DFT results

wurtzite-phase GaN (stress-free, uniform polarization reversal through the layered hexagonal structure) was studied in r2SCAN (remark: not checked against measurements), where its polarisation switching barrier equals 495.4 meV per formula unit.

o-Hf0.5Zr0.5O2 (Pca2₁, polar) with 1.56% of O sites vacant and uncompensated (zero external stress, single Hf16Zr16O63 SQS cell, concerted ferroelectric switching by O migration across the cation layers via Pbcm) was studied in r2SCAN (remark: not checked against measurements), where its polarisation switching barrier equals 153.1 meV per formula unit, its total energy change on polarization reversal with the dopant configuration frozen equals -0.1 meV per formula unit and its Ps along c (ΔP/2) equals 67.9 μC/cm2.

polar orthorhombic (Pca21) Hf0.5Zr0.5O2 with Y on 6.25% of the cation sites and compensating vacancies on 1.56% of the O sites ((111) film with εxx = εyy = +3% in the film plane, one Hf15Zr15Y2O63 SQS supercell, homogeneous reversal via space group Pbcm, O atoms traversing the cation planes) was studied in r2SCAN (remark: not checked against measurements), where its polarisation switching barrier equals 181.5 meV per formula unit, its total energy change on polarization reversal with the dopant configuration frozen equals -5.1 meV per formula unit and its Ps along c (ΔP/2) equals 76.6 μC/cm2.

wurtzite Al0.83Sc0.17N containing 2.08 at.% indium relative to total cations (fully relaxed, one Al39Sc8InN48 SQS, lowest unconstrained polarization switching pathway found for 48 f.u.) was studied in PBEsol (remark: not checked against measurements), where its polarisation switching barrier equals 77.5 meV per formula unit.

polar orthorhombic (Pca21) ZrO2 with Mg on 3.12% of the cation sites and compensating vacancies on 1.56% of the O sites ((001) film at -1% biaxial strain, one quasi-random Zr31MgO63 cell, uniform polarization reversal with oxygen crossing the cation planes, through Pbcm) was studied in r2SCAN+rVV10 (remark: not checked against measurements), where its polarisation switching barrier equals 123.6 meV per formula unit, its total energy change on polarization reversal with the dopant configuration frozen equals 0.0 meV per formula unit and its Ps along c (ΔP/2) equals 64.7 μC/cm2.

polar orthorhombic (Pca21) HfO2 with Al on 6.25% of the cation sites and compensating vacancies on 1.56% of the O sites (stress-free, one quasi-random Hf30Al2O63 cell, uniform polarization reversal with oxygen crossing the cation planes, through Pbcm) was studied in LDA (remark: not checked against measurements), where its polarisation switching barrier equals 147.7 meV per formula unit, its total energy change on polarization reversal with the dopant configuration frozen equals 12.6 meV per formula unit and its Ps along c (ΔP/2) equals 70.7 μC/cm2.

anion-doped polar o-HfO2 with 6.25% of the anion sites occupied by N and 3.12% of the O sites vacant as charge compensation (no applied stress, Hf32O58N4 supercell, polarization reversed uniformly by way of the tetragonal phase) was studied in r2SCAN (remark: not checked against measurements; the tetragonal structure is distorted), where its polarisation switching barrier equals 34.3 meV per formula unit, its total energy change on polarization reversal with the dopant configuration frozen equals 8.4 meV per formula unit and its Ps along c (ΔP/2) equals 40.7 μC/cm2.

Within LDA, polar orthorhombic (Pca21) Hf0.5Zr0.5O2 with In on 12.5% of the cation sites and compensating vacancies on 3.12% of the O sites (σ = 0, one Hf14Zr14In4O62 SQS supercell, coherent polarization reversal with polar/spacer layer exchange) (remark: not checked against measurements) is found to have a polarisation switching barrier of 44.9 meV per formula unit, a total energy change on polarization reversal with the dopant configuration frozen of 36.4 meV per formula unit and a Ps along c (ΔP/2) of 41.5 μC/cm2.

Within HSE06 on r2SCAN+rVV10 geometries, polar orthorhombic (Pca21) HfO2 with Al on 6.25% of the cation sites and compensating vacancies on 1.56% of the O sites ((111) film at -2% biaxial strain, one quasi-random Hf30Al2O63 cell, uniform polarization reversal with the polar and spacer layers swapping roles) (remark: not checked against measurements; the polar phase is strongly distorted; the saddle didn't fully converge; the band's highest image may be no saddle) is found to have a polarisation switching barrier of 17.9 meV per formula unit.

cation-codoped polar orthorhombic ZrO2 containing Al (3.12% of cation sites) and Ta (3.12% of cation sites) (σ = 0, one Zr30AlTaO64 SQS supercell, coherent polarization reversal with polar/spacer layer exchange) was studied in r2SCAN+rVV10 (remark: not checked against measurements; the band's highest image may be no saddle; another path to the same state is lower), where its polarisation switching barrier equals 79.8 meV per formula unit.

Within r2SCAN+rVV10, cation-codoped polar orthorhombic HfO2 containing Al (3.12% of cation sites) and Ta (3.12% of cation sites) (zero stress, single Hf30AlTaO64 SQS, homogeneous polarization switching via the tetragonal phase) (remark: not checked against measurements; the tetragonal structure is distorted) is found to have a polarisation switching barrier of 67.4 meV per formula unit, a total energy change on polarization reversal with the dopant configuration frozen of -0.4 meV per formula unit and a Ps along c (ΔP/2) of 52.0 μC/cm2.

Within HSE06 on r2SCAN+rVV10 geometries, orthorhombic Pca2_1 HfO2 with Y and Sc on 6.25% and 6.25% of the cation sites and compensating V_O on 3.12% of the O sites (zero stress, single Hf28Y2Sc2O62 SQS, homogeneous polarization switching via the tetragonal phase) (remark: not checked against measurements) is found to have a polarisation switching barrier of 42.1 meV per formula unit.

Within r2SCAN+rVV10, polar o-ZrO2 with 6.25% of the cations replaced by Ge ((001)-oriented film at +1% epitaxial strain, biaxial, one Zr30Ge2O64 special quasirandom structure, uniform switching through the t-phase) (remark: not checked against measurements; the tetragonal structure is distorted) is found to have a polarisation switching barrier of 18.4 meV per formula unit, a total energy change on polarization reversal with the dopant configuration frozen of 9.9 meV per formula unit and a Ps along c (ΔP/2) of 39.1 μC/cm2.

ZnO (wurtzite), Mg content 50% of all cation sites, adjacent basal planes filled in turn by Mg (Zn24Mg24O48 cell relaxed to zero stress, spatially uniform P reversal passing through the layered hexagonal configuration) was studied in LDA (remark: not checked against measurements), where its polarisation switching barrier equals 33.9 meV per formula unit and its total energy change on polarization reversal with the dopant configuration frozen equals 0.0 meV per formula unit.

polar o-ZrO2 with 3.12% of the cations replaced by Ti (zero external stress, single Zr31TiO64 SQS cell, concerted ferroelectric switching by O migration across the cation layers via Pbcm) was studied in PBEsol (remark: not checked against measurements), where its polarisation switching barrier equals 128.0 meV per formula unit, its total energy change on polarization reversal with the dopant configuration frozen equals 0.1 meV per formula unit and its Ps along c (ΔP/2) equals 66.9 μC/cm2.

polar orthorhombic (Pca21) Hf0.5Zr0.5O2 with Gd on 6.25% of the cation sites and compensating vacancies on 1.56% of the O sites ((001) film, -1% biaxial strain, one Hf15Zr15Gd2O63 SQS, lowest-barrier unconstrained switching path found, 32 f.u.) was studied in r2SCAN (remark: not checked against measurements), where its polarisation switching barrier equals 31.1 meV per formula unit.

polar orthorhombic (Pca21) ZrO2 with Sm on 6.25% of the cation sites and compensating vacancies on 1.56% of the O sites (σ = 0, one Zr30Sm2O63 SQS supercell, coherent polarization reversal with polar/spacer layer exchange) was studied in LDA (remark: not checked against measurements), where its polarisation switching barrier equals 28.8 meV per formula unit, its total energy change on polarization reversal with the dopant configuration frozen equals 20.3 meV per formula unit and its Ps along c (ΔP/2) equals 49.0 μC/cm2.

Within PBEsol, polar orthorhombic (Pca21) HfO2 ((111) film at -2% biaxial strain, lowest unconstrained path found for polarization reversal in 32 formula units) (remark: not checked against measurements) is found to have a polarisation switching barrier of 27.0 meV per formula unit.

wurtzite ZnO with Cd on 16.7% of the cation sites (stress-free, one quasi-random Zn40Cd8O48 cell, lowest unconstrained path found for polarization reversal in 48 formula units) was studied in r2SCAN (remark: not checked against measurements), where its polarisation switching barrier equals 54.9 meV per formula unit.

polar orthorhombic (Pca21) Hf0.5Zr0.5O2 with Yb on 12.5% of the cation sites and compensating vacancies on 3.12% of the O sites (zero external stress, single Hf14Zr14Yb4O62 SQS cell, concerted ferroelectric switching by O migration across the cation layers via Pbcm) was studied in PBEsol (remark: not checked against measurements), where its polarisation switching barrier equals 166.0 meV per formula unit, its total energy change on polarization reversal with the dopant configuration frozen equals 16.8 meV per formula unit and its Ps along c (ΔP/2) equals 70.4 μC/cm2.

Within HSE06 on r2SCAN+rVV10 geometries, Hf0.5Zr0.5O2 (polar orthorhombic, Pca2_1) with Sc on 6.25% of cation sites and O-site vacancies of which 1.56% of O sites are compensating and 3.12% uncompensated (fully relaxed, one Hf15Zr15Sc2O61 SQS, lowest unconstrained polarization switching pathway found for 32 f.u.) (remark: not checked against measurements; its saddle is one of uniform reversal; a path that begins at a vacancy wasn't tried) is found to have a polarisation switching barrier of 42.0 meV per formula unit.

polar o-ZrO2 with 3.12% of the cations replaced by C (σ = 0, one Zr31CO64 SQS supercell, coherent polarization reversal with polar/spacer layer exchange) was studied in LDA (remark: not checked against measurements), where its polarisation switching barrier equals 75.7 meV per formula unit, its total energy change on polarization reversal with the dopant configuration frozen equals 64.9 meV per formula unit and its Ps along c (ΔP/2) equals 49.7 μC/cm2.

wurtzite Al0.67Sc0.33N containing 8.33 at.% gallium relative to total cations ((0001) film, -2% biaxial strain, Al28Sc16Ga4N48 SQS cell, homogeneous polarization switching via the h-BN-like structure) was studied in PBEsol (remark: not checked against measurements), where its polarisation switching barrier equals 349.3 meV per formula unit and its total energy change on polarization reversal with the dopant configuration frozen equals 1.4 meV per formula unit.

Within r2SCAN, polar o-HfO2 with 6.25% of the cations replaced by Ce ((001) film, -3% biaxial strain, one Hf30Ce2O64 SQS, lowest-barrier unconstrained switching path found, 32 f.u.) (remark: not checked against measurements; the path passes a structure below both polar states) is found to have a polarisation switching barrier of 37.3 meV per formula unit.

Within PBEsol, Hf0.5Zr0.5O2 (Pca2₁) ((111)-oriented film at 0% epitaxial strain, biaxial, one Hf16Zr16O64 special quasirandom structure, uniform switching through the t-phase) (remark: not checked against measurements) is found to have a polarisation switching barrier of 59.5 meV per formula unit and a Ps along c (ΔP/2) of 54.5 μC/cm2.

polar orthorhombic (Pca21) ZrO2 with Sn on 18.8% of the cation sites (stress-free, one quasi-random Zr26Sn6O64 cell, uniform polarization reversal through the tetragonal structure) was studied in HSE06 on r2SCAN+rVV10 geometries (remark: not checked against measurements), where its polarisation switching barrier equals 35.7 meV per formula unit.

Within r2SCAN+rVV10, polar orthorhombic (Pca21) Hf0.5Zr0.5O2 with B on 12.5% of the cation sites and compensating vacancies on 3.12% of the O sites (zero external stress, single Hf14Zr14B4O62 SQS cell, concerted ferroelectric switching by O migration across the cation layers via Pbcm) (remark: not checked against measurements) is found to have a polarisation switching barrier of 221.3 meV per formula unit, a total energy change on polarization reversal with the dopant configuration frozen of -7.4 meV per formula unit and a Ps along c (ΔP/2) of 79.1 μC/cm2.

cation-codoped polar orthorhombic ZrO2 containing Y (12.5% of cation sites) and Mo (6.25% of cation sites) (fully relaxed, one Zr26Y4Mo2O64 SQS, lowest unconstrained polarization switching pathway found for 32 f.u.) was studied in LDA (remark: not checked against measurements; the path passes a structure below both polar states; its saddle is one of uniform reversal), where its polarisation switching barrier equals 13.0 meV per formula unit.

polar orthorhombic (Pca21) Hf0.5Zr0.5O2 with Ga on 6.25% of the cation sites and compensating vacancies on 1.56% of the O sites ((001)-oriented film at -3% epitaxial strain, biaxial, one Hf15Zr15Ga2O63 special quasirandom structure, uniform switching through the t-phase) was studied in LDA (remark: not checked against measurements), where its polarisation switching barrier equals 62.0 meV per formula unit, its total energy change on polarization reversal with the dopant configuration frozen equals 40.1 meV per formula unit and its Ps along c (ΔP/2) equals 56.3 μC/cm2.

polar o-Hf0.5Zr0.5O2 with 6.25% of the cations replaced by Ge ((111)-oriented film at 0% epitaxial strain, biaxial, one Hf15Zr15Ge2O64 special quasirandom structure, uniform switching through the t-phase) was studied in HSE06 on r2SCAN+rVV10 geometries (remark: not checked against measurements), where its polarisation switching barrier equals 26.4 meV per formula unit.

polar o-ZrO2 (Pca2_1) with a cation sublattice that is 12.5% V and 3.12% vacant, the vacancies compensating the V (σ = 0, one Zr27V4O64 SQS supercell, coherent polarization reversal with polar/spacer layer exchange) was studied in r2SCAN (remark: not checked against measurements), where its polarisation switching barrier equals 41.1 meV per formula unit, its total energy change on polarization reversal with the dopant configuration frozen equals 27.6 meV per formula unit and its Ps along c (ΔP/2) equals 38.8 μC/cm2.

Within r2SCAN, polar orthorhombic (space group No. 29) HfO2 with Sn on 3.12% of cation sites and uncompensated V_O on 1.56% of the O sublattice (zero external stress, single Hf31SnO63 SQS cell, concerted ferroelectric switching by O migration across the cation layers via Pbcm) (remark: not checked against measurements) is found to have a polarisation switching barrier of 169.1 meV per formula unit, a total energy change on polarization reversal with the dopant configuration frozen of 0.0 meV per formula unit and a Ps along c (ΔP/2) of 68.8 μC/cm2.